First-principles data

Crystal	Theory	Remark	E_ads (vs. isolated atom, negative = bound) [eV]
isolated W adatom on Mo(110) under 3% biaxial compressive strain	r2SCAN+rVV10	this method missed its lab check on metal adatoms	-6.364
Pb/Ag(111) (single adatom)	r2SCAN+rVV10	this method missed its lab check on metal adatoms	-2.771